Q: What does r2SCAN+rVV10 give for a surface Mo atom (bonded to O, H and 10 Mo; 1.1 Å below the adsorbate-free surface's top heavy atom) beside intact adsorbed B2H6 on (110) surface of molybdenum with a 2×1 superstructure of oxygen in threefold hollows at half-monolayer coverage (coverage 0.89 per nm²) (remark: at best metastable, as a reacted form is lower)?
A: The bond length Mo-O is 2.07 Å, the bond length Mo-H is 2.14 Å, the shortest bond length Mo-Mo is 2.60 Å and the longest bond length Mo-Mo is 3.21 Å.